gas-phase dissociative electron attachment e⁻ + c-C4H7F → C4H7⁻ (SMILES [CH]1CCC1) + F, parent molecule: fluorocyclobutane | PBE0-D3(BJ)//ωB97X-D3(BJ) (remark: not checked against measurements) | thermodynamic threshold energy at 0 K: 5.08 eV
gas-phase DEA reaction VO(OH)3 + e⁻ → V(OH)3⁻ + O | ωB97M-V//ωB97X-D3(BJ) (remark: not checked against measurements; unsure, as CCSD(T) disagrees) | thermodynamic threshold energy at 0 K: 4.82 eV
gas-phase ion-pair formation e⁻ + Ir(EtCp)(CO)2 → Ir(EtCp)(CO)⁻ + CO⁺ + e⁻ | r2SCAN-D4//ωB97X-D3(BJ) (remark: not checked against measurements) | thermodynamic threshold energy at 0 K: 15.35 eV
gas-phase dissociative electron attachment e⁻ + HMe-amd → CH3NCCH3⁻ + NHMe, parent molecule: N,N'-dimethylacetamidine | B2GP-PLYP-D3(BJ)//ωB97X-D3(BJ) (remark: not checked against measurements) | thermodynamic threshold energy at 0 K: 3.31 eV
the gas-phase dissociative ionization e⁻ + AuMe(PF3) → Au(PF3)⁺ + CH3 + 2 e⁻ | r2SCAN-D4//ωB97X-D3(BJ) (remark: not checked against measurements) | thermodynamic threshold energy at 0 K: 10.55 eV
gas-phase ion-pair formation e⁻ + Ru(allyl)(CO)3 → Ru(CO)3⁻ + allyl⁺ + e⁻ | r2SCAN-D4//ωB97X-D3(BJ) (remark: not checked against measurements) | thermodynamic threshold energy at 0 K: 8.83 eV
the gas-phase dissociative ionization e⁻ + Si(OMe)2 → Si(OMe) + OCH3⁺ (rearranged) + 2 e⁻ | r2SCAN-D4//ωB97X-D3(BJ) (remark: not checked against measurements) | thermodynamic threshold energy at 0 K: 11.96 eV
reaction Mo(CO)5(PF3)(g) + e⁻ → Mo(CO)4(PF3)⁻(g) + CO⁺(g) + e⁻ | B2GP-PLYP-D3(BJ)//ωB97X-D3(BJ) (remark: not checked against measurements) | thermodynamic threshold energy at 0 K: 13.67 eV
gas-phase dissociative electron attachment e⁻ + SiHMe(OEt) → SiMe(OEt)⁻ + H | PBE0-D3(BJ)//ωB97X-D3(BJ) (remark: not checked against measurements) | thermodynamic threshold energy at 0 K: 2.13 eV
gas-phase ion-pair formation e⁻ + InH2(NEtMe) → InH(NEtMe)⁺ + H⁻ + e⁻ | ωB97M-V//ωB97X-D3(BJ) (remark: not checked against measurements) | thermodynamic threshold energy at 0 K: 8.52 eV
gas-phase dissociative electron attachment e⁻ + BMe2Br → BMe2⁻ + Br | B2GP-PLYP-D3(BJ)//ωB97X-D3(BJ) (remark: not checked against measurements) | thermodynamic threshold energy at 0 K: 4.54 eV
reaction SiCl4(g) + e⁻ → SiCl3⁺(g) + Cl(g) + 2e⁻ | CCSD(T)//ωB97X-D3(BJ) (remark: not checked against measurements) | thermodynamic threshold energy at 0 K: 12.52 eV
gas-phase dissociative ionization e⁻ + SiH2(OiPr) → SiH2 + OiPr⁺ (rearranged) + 2 e⁻ | B2GP-PLYP-D3(BJ)//ωB97X-D3(BJ) (remark: not checked against measurements) | thermodynamic threshold energy at 0 K: 9.48 eV
gas-phase dissociative ionization e⁻ + MoMe(CO) → Mo(CO)⁺ + CH3 + 2 e⁻ | ωB97M-V//ωB97X-D3(BJ) (remark: not checked against measurements) | thermodynamic threshold energy at 0 K: 8.84 eV
gas-phase DEA reaction GeCl3(OCH2CF3) + e⁻ → GeCl2(OCH2CF3)⁻ + Cl | B2GP-PLYP-D3(BJ)//ωB97X-D3(BJ) (remark: not checked against measurements) | thermodynamic threshold energy at 0 K: -0.09 eV
the gas-phase dissociative ionization e⁻ + RuFCl2 → RuCl2 + F⁺ + 2 e⁻ | PBE0-D3(BJ)//ωB97X-D3(BJ) (remark: not checked against measurements) | thermodynamic threshold energy at 0 K: 20.70 eV
gas-phase ion-pair formation e⁻ + Si(NsBu2) → Si⁻ + NsBu2⁺ (rearranged) + e⁻ | r2SCAN-D4//ωB97X-D3(BJ) (remark: not checked against measurements) | thermodynamic threshold energy at 0 K: 6.77 eV
gas-phase electron-impact dissociative ionization GeH2FCl + e⁻ → H⁺ + GeHFCl + 2e⁻ | r2SCAN-D4//ωB97X-D3(BJ) (remark: not checked against measurements) | thermodynamic threshold energy at 0 K: 16.93 eV
gas-phase dissociative ionization e⁻ + BCl2(StBu) → BCl(StBu)⁺ + Cl + 2 e⁻ | ωB97M-V//ωB97X-D3(BJ) (remark: not checked against measurements) | thermodynamic threshold energy at 0 K: 11.36 eV
gas-phase ion-pair dissociation e⁻ + TiCl2(OH)2 → TiCl(OH)2⁺ + Cl⁻ + e⁻ | CCSD(T)//ωB97X-D3(BJ) (remark: not checked against measurements; some of this molecule's thresholds have a large triples correction) | thermodynamic threshold energy at 0 K: 8.49 eV
F⁻ production by DEA to gas-phase TiOF with TiO as the neutral fragment | CCSD(T)//ωB97X-D3(BJ) (remark: not checked against measurements; some of this molecule's thresholds have a large triples correction) | thermodynamic threshold energy at 0 K: 2.57 eV
the gas-phase dissociative ionization e⁻ + TiF4(NH3) → TiF4 + NH3⁺ + 2 e⁻ | B2GP-PLYP-D3(BJ)//ωB97X-D3(BJ) (remark: not checked against measurements) | thermodynamic threshold energy at 0 K: 10.82 eV
the gas-phase dissociative ionization e⁻ + NtBu → tBu⁺ + N + 2 e⁻, parent molecule: tert-butylnitrene | CCSD(T)//ωB97X-D3(BJ) (remark: not checked against measurements) | thermodynamic threshold energy at 0 K: 9.79 eV
reaction MnBr2(g) + e⁻ → MnBr⁺(g) + Br(g) + 2e⁻ | ωB97M-V//ωB97X-D3(BJ) (remark: not checked against measurements) | thermodynamic threshold energy at 0 K: 11.61 eV
the gas-phase dissociative electron attachment e⁻ + Pt(C2H4)(CO)2 → Pt(C2H4)(CO)⁻ + CO | B2GP-PLYP-D3(BJ)//ωB97X-D3(BJ) (remark: not checked against measurements) | thermodynamic threshold energy at 0 K: 0.72 eV
gas-phase ion-pair formation e⁻ + B(vinyl)3 → B(vinyl)2⁺ + C2H3⁻ + e⁻ | B2GP-PLYP-D3(BJ)//ωB97X-D3(BJ) (remark: not checked against measurements) | thermodynamic threshold energy at 0 K: 10.18 eV
gas-phase DEA reaction NiOBr + e⁻ → NiBr⁻ + O | B2GP-PLYP-D3(BJ)//ωB97X-D3(BJ) (remark: not checked against measurements; a ground state's spin is unsure; an electronic state is unsure) | thermodynamic threshold energy at 0 K: 1.88 eV
the gas-phase ion-pair formation e⁻ + c-Si5H10 → H9Si5⁺ (SMILES [SiH]1[SiH2][SiH2][SiH2][SiH2]1) + H⁻ + e⁻, parent molecule: cyclopentasilane | ωB97M-V//ωB97X-D3(BJ) (remark: not checked against measurements) | thermodynamic threshold energy at 0 K: 9.51 eV
gas-phase ion-pair dissociation e⁻ + SiFBrI2 → SiFBrI⁺ + I⁻ + e⁻ | CCSD(T)//ωB97X-D3(BJ) (remark: not checked against measurements) | thermodynamic threshold energy at 0 K: 7.75 eV
gas-phase dissociative electron attachment e⁻ + Mo(iPr)Cl5 → MoCl5⁻ + iPr | B2GP-PLYP-D3(BJ)//ωB97X-D3(BJ) (remark: not checked against measurements) | thermodynamic threshold energy at 0 K: -3.29 eV
gas-phase ion-pair formation e⁻ + InCl2(NMe3) → InCl(NMe3)⁺ + Cl⁻ + e⁻ | PBE0-D3(BJ)//ωB97X-D3(BJ) (remark: not checked against measurements) | thermodynamic threshold energy at 0 K: 6.59 eV
F⁻ production by DEA to gas-phase ZrF2(OH)2 with ZrF(OH)2 as the neutral fragment | ωB97M-V//ωB97X-D3(BJ) (remark: not checked against measurements) | thermodynamic threshold energy at 0 K: 3.37 eV